{"compound": "orthorhombic SiSe2", "system": "(110) slab, outermost layer Se, subsurface Se and 2 Si, from the bulk band edges", "method": "HSE06 hybrid DFT", "valence band maximum below the vacuum level [eV]": 6.20}
{"compound": "high-temperature tetragonal La2NiO4", "system": "(101) slab, outermost layer O, subsurface La, from the bulk band edges", "method": "r2SCAN+U", "valence band maximum below the vacuum level [eV]": 3.64}